* protonolysis channel of the gas-phase RhCl(PF3)2 + (CH3)2NNH2 reaction leading to Rh(CH3N(CH3)NH)(PF3)2 + HCl: r2SCAN-D4//ωB97X-D3(BJ) (remark: the same calculation in ωB97M-V missed its lab check on activation energies; the saddle lies below the separated products) activation enthalpy ΔH‡ at 298 K for the singlet pathway from isolated reactants -66.2 kJ/mol
* gas-phase formation of W(OOH)Cl5 and HCl from WCl6 and H2O2 by protonolysis: PBE0-D3(BJ)//ωB97X-D3(BJ) (ωB97X-V for some structures) (remark: the same calculation in ωB97M-V missed its lab check on activation energies) activation enthalpy ΔH‡ at 298 K for the singlet pathway from isolated reactants 77.5 kJ/mol
* gas-phase silylation Ti(N(CH3)2)2Cl2 + Si2H6 → Ti(N(CH3)2)(SiH3)Cl2 + SiH3N(CH3)2: ωB97M-V//ωB97X-D3(BJ) (remark: not checked against measurements) activation enthalpy ΔH‡ at 298 K for the singlet pathway from isolated reactants 100.1 kJ/mol
* gas-phase formation of B(OH)3 and HBr from BBr(OH)2 and H2O by protonolysis: PBE0-D3(BJ)//ωB97X-D3(BJ) (remark: the same calculation in ωB97M-V missed its lab check on activation energies) activation enthalpy ΔH‡ at 298 K for the singlet pathway from isolated reactants 24.5 kJ/mol